{"compound": "freestanding (001)-oriented antipolar Pbca ZrO2 thin film with a thickness of 6 cation layers", "system": "indexed on a 10.1 × 5.3 × 5.1 Å cell, with 2 × (O replaced by NH) on each face per 53 Å² cell", "method": "r2SCAN+rVV10", "remark": "not checked against measurements", "change from the bulk in the spacing between cation layers 1 and 2 (counted from the surface, mean of both faces) [%]": -2.2, "change from the bulk in the spacing between cation layers 2 and 3 (counted from the surface, mean of both faces) [%]": 0.3, "change from the bulk in the spacing between cation layers 3 and 4 (counted from the surface, mean of both faces) [%]": 0.2}